Within DFT-r2SCAN, a P dopant on a N site (P_N) in beta-silicon nitride (6h Wyckoff site, 3 Si neighbours, mean distance 1.74 Å) (remark: this charge state isn't settled) is found to have a Bader charge of the P atom (defect charge -4) of -1.76 e.